First-principles data

(011) AgPSe surface in Pnma
functional: r2SCAN
work function: 5.35 eV

BaCu8Si4 in I4/mcm
functional: r2SCAN
crystallographic density D_x: 6.76 g cm⁻³
decomposition energy (negative if stable): -5 meV/atom
cohesive energy: 4.22 eV atom⁻¹
total density of states (TDOS) at E_F: 0.17 per eV per atom